TiO2, film with its surfaces parallel to the (001) planes, about 9 Å thick, with Se for the outermost O by TPSS -> electron affinity 5.00 eV
Mg4PBr5(10-10) surface in P-62m, 20.4 Å film by revPBE+D3(BJ) -> calculated electronic band gap 2.32 eV